| Formula | Space group | Case | Method | Remark | Calculated maximum gap around the Fermi energy [eV] | Calculated energy of the lowest unoccupied state relative to the highest occupied state [eV] |
|---|---|---|---|---|---|---|
| magnesium carbodiimide (MgCN2) | I-42d, #122 | - | DFT-LDA | - | 3.913 | 3.913 |
| K2NaTa3O9 | P-3m1, #164 | - | r²SCAN | - | 2.680 | 2.680 |
| ScGeSb3Te7 | P3m1 | neutral Te vacancy (site 7 of 7), 36-atom cell | HSE | - | 0.273 | 0.000 |
| Pb3Sn3Se2Te4 | Cm, #8 | antimony-for-lead substitution (site 3 of 3), 1 out of 9 | r²SCAN | doubtful: the k-mesh, or the interpolation on it, may be too coarse | 0.386 | 0.000 |